Nd2CoNiGa2 (Pmc21) by DFT-PBE => bulk modulus 82 GPa
C1 Ge1 Ti1 V1 (P6₃mc) by DFT-r2SCAN => bulk modulus 178 GPa
rubidium hydride (Pm3̄m) by DFT-r2SCAN => bulk modulus 15 GPa; vs observed: bulk modulus = 18.4 GPa (8-coordinate, high-pressure phase)
Ca3Co3Fe2O12 (I41/acd) by r2SCAN+U => bulk modulus 140 GPa
ThCuAl (P63mc) by DFT-r2SCAN => bulk modulus 89 GPa
Al2 Cr1 Fe1 O6 (Pc) by r2SCAN+U => bulk modulus 236 GPa
Mg1 Ru2 Si1 (Fm3̄m) by DFT-r2SCAN => bulk modulus 212 GPa
Au1 Cs3 Pb4 (Pmmn) by r2SCAN+rVV10 => bulk modulus 15 GPa
H2 N2 Si1 (I4̄2d) by DFT-r2SCAN => bulk modulus 46 GPa
As1 Ni1 Y1 (P6₃/mmc) by DFT-r2SCAN => bulk modulus 118 GPa
Ba2Ni3Pd12Ag2 (R-3m), no spin by DFT-r2SCAN => bulk modulus 126 GPa
BeB2 (P63/mmc) by DFT-PBE => bulk modulus 221 GPa; vs observed: BeB2 (P6/mmm): bulk modulus = 163 GPa (ceramic, contains a small amount of Be2B, sample density 2.25 g/cm3)